Simulation summary

Q: What does rev-vdW-DF2 give for SiCl2N(CH3)2 adsorbed on Si-terminated NiSi2(111) (remark: this method missed its lab check)?
A: The formation energy, gas references CH4, NH3, SiH4, HCl and H2 is -1.22 eV.